Computed values

compound & symmetry & method & formation energy [eV/atom] \\
\hline
Hf₆PtSn₂ & P6̄2m, hexagonal & DFT (r2SCAN) & -0.6 \\